Simulation summary

Crystal; Space group; System; Functional; Remark; Result
NbCuNi6; Cmmm; -3% biaxial strain in the (001) plane, other dimensions held; PET-OMAD-S (machine-learned potential); -; "energy relative to the unstrained cell 33.32 meV/atom; mean in-plane stress, positive in tension -16.82 GPa"
SnSi3; Cm; -1.5% biaxial strain in the (001) plane; GFN1-xTB (tight binding); -; "energy relative to the unstrained cell 4.276 meV/atom; mean in-plane stress, positive in tension -1.873 GPa"
Ga3In2As4Sb; R3m; biaxially strained by -2% in the (0001) plane; GGA-PBEsol; -; "energy relative to the unstrained cell 8.104 meV/atom; mean in-plane stress, positive in tension -2.533 GPa"
brookite TiO2; -; shear strain of +6.75% between the [100] and [001] directions; r²SCAN+D3(BJ)-ATM; -; "energy relative to the unstrained cell 16.79 meV/atom; shear stress 7.426 GPa"
double perovskite WCa3O6; -; shear strain of +1.5% between the [100] and [010] directions; GGA-PBEsol; -; "energy relative to the unstrained cell 0.620 meV/atom; shear stress 1.044 GPa"
AlBAs2; R3m; biaxially strained by +1% in the (0001) plane; TPSS; -; "energy relative to the unstrained cell 2.043 meV/atom; mean in-plane stress, positive in tension 1.752 GPa"
Zn2La2PSbO2; P4mm; uniaxially strained by -1.5% along [100]; GGA-PBEsol; -; "energy relative to the unstrained cell 1.770 meV/atom; uniaxial stress, positive in tension -2.095 GPa"
NaLiSrSiO4; I-4; -3% biaxial strain in the (001) plane; GGA-PBEsol; -; "energy relative to the unstrained cell 9.372 meV/atom; mean in-plane stress, positive in tension -4.038 GPa"
LaFBr2; P63/mmc; -0.75% uniaxial strain along [11-20]; PBEsol+D3(BJ); doubtful: it relaxed to a cell whose proportions differ from the given one's by over 8%; "energy relative to the unstrained cell 0.341 meV/atom; uniaxial stress, positive in tension -0.602 GPa"
KMg4SbBi2; P4/mmm; uniaxially strained by +2.4% along [001]; GGA-PBEsol; -; "energy relative to the unstrained cell 1.795 meV/atom; uniaxial stress, positive in tension 0.758 GPa"
NbAg3S2TeSe; Cm; biaxially strained by -1% in the (001) plane; GGA-PBEsol; -; "energy relative to the unstrained cell 1.204 meV/atom; mean in-plane stress, positive in tension -0.713 GPa"
2H-WS2; P63/mmc; -1.5% uniaxial strain along [1-100]; PET-OMAD-S+D3(BJ) (machine-learned potential); -; "energy relative to the unstrained cell 2.949 meV/atom; uniaxial stress, positive in tension -3.815 GPa"
reidite (ZrSiO4); -; biaxially strained by +1.6% in the (001) plane; GGA-PBEsol; -; "energy relative to the unstrained cell 7.412 meV/atom; mean in-plane stress, positive in tension 7.445 GPa"
Al2InP3; I-4m2; (001) plane strained biaxially by +2%, remaining dimensions unchanged; GFN1-xTB (tight binding); -; "energy relative to the unstrained cell 8.533 meV/atom; mean in-plane stress, positive in tension 2.823 GPa"
Hg3Cd2S3Se2; Imm2; biaxially strained by -1.2% in the (001) plane; r²SCAN; -; "energy relative to the unstrained cell 1.020 meV/atom; mean in-plane stress, positive in tension -0.506 GPa"
ordered Si0.5Ge0.5; P4_322; uniaxially strained by -1.2% along [001]; r²SCAN; -; "energy relative to the unstrained cell 1.206 meV/atom; uniaxial stress, positive in tension -1.429 GPa"
AlAuS2; C2/c; biaxially strained by -0.75% in the (001) plane; PET-OMat-S (machine-learned potential); -; "energy relative to the unstrained cell 0.809 meV/atom; mean in-plane stress, positive in tension -0.877 GPa"
ZrSn2Se6; R-3; biaxially strained by -3.6% in the (0001) plane; r²SCAN+D3(BJ); -; "energy relative to the unstrained cell 27.75 meV/atom; mean in-plane stress, positive in tension -4.960 GPa"
Pd2ZrO6; P-31m; uniaxially strained by +0.5% along [1-100]; SevenNet-l3i5 (machine-learned potential); -; "energy relative to the unstrained cell 0.169 meV/atom; uniaxial stress, positive in tension 0.922 GPa"
anhydrite (CaSO4); Cmcm; uniaxially strained by -0.8% along [100]; GGA-PBEsol; -; "energy relative to the unstrained cell 0.303 meV/atom; uniaxial stress, positive in tension -0.965 GPa"
SnZnAg2S4; I-42m; (001) plane strained biaxially by +1.5%, remaining dimensions unchanged; r²SCAN; -; "energy relative to the unstrained cell 3.960 meV/atom; mean in-plane stress, positive in tension 1.788 GPa"
ordered GaAs0.5Sb0.5; P3m1; uniaxially strained by -1.2% along [11-20]; MS1; -; "energy relative to the unstrained cell 0.555 meV/atom; uniaxial stress, positive in tension -1.218 GPa"
ordered Sn0.5Ge0.25Si0.25; R3m; biaxially strained by -3% in the (0001) plane; PET-OMAD-S (machine-learned potential); -; "energy relative to the unstrained cell 18.04 meV/atom; mean in-plane stress, positive in tension -3.590 GPa"
Al3InP2Sb2; R3m; biaxially strained by +0.5% in the (0001) plane; PBEsol+D3(BJ)+SOC; -; "energy relative to the unstrained cell 0.538 meV/atom; mean in-plane stress, positive in tension 0.681 GPa"